DFT results

Calculations on Sc2MoAlGa2 (C2/m) with DFT-PBEsol yield a volume of 17.3 Å³ per atom.
Calculations on SrPd2GaP (I4mm) with DFT-PBEsol yield a density of states within about 0.2 eV of the Fermi level of 0.587 states/eV per atom, a shear modulus (Hill average) of 32.92 GPa, a Young's modulus (Hill average) of 88.34 GPa, an elastic constant C11 of 148.4 GPa, an elastic constant C12 of 42.83 GPa and an elastic constant C13 of 81.66 GPa.
With DFT-PBEsol, we obtain for Ti6HfNb2In3 (Cmmm) a calculated band gap of 0.00 eV.
Calculations on In3GaP2Sb2 (C2) with PBEsol+D3(BJ) (remark: doubtful: it includes the strain energy of another functional's geometry) yield an energy of mixing from In2PSb and Ga2PSb in the I-42d structure of 5.067 meV/atom.
Calculations on Sc6SiGe2Se3 (C2/m) with PET-OMat-S (machine-learned potential) yield a volume of 20.9 Å³ per atom.
Calculations on B27 titanium monosilicide (+0.8% biaxial strain in the (100) plane) with DFT-PBEsol yield a volume of 14.6 Å³ per atom.
Calculations on SrLaNaSSe2 (Cmcm) (on the lattice of SrLaAgSSe2) with r2SCAN+D3(BJ)-ATM yield a calculated smallest direct gap of 2.437 eV.
With r2SCAN+rVV10, we obtain for Sn3S2SeTe3 (R3) a formation energy of -0.27 eV per atom.
With MGGAC, we obtain for RhB (Immm) a calculated band gap of 0.00 eV.
Calculations on ScGa2Cu3O6 (C2/m) with DFT-r2SCAN yield an electron effective mass of 0.58 electron masses.
With r2SCAN+D3(BJ), we obtain for Ga4Sn3GeSe4 (Cm) (remark: doubtful: it includes the strain energy of another functional's geometry) a formation energy of -0.28 eV per atom.
With PET-OMat-S (machine-learned potential), we obtain for InB3N4 (P-4m2) (remark: without LO-TO splitting) a highest zone-center phonon of 1084 cm⁻¹.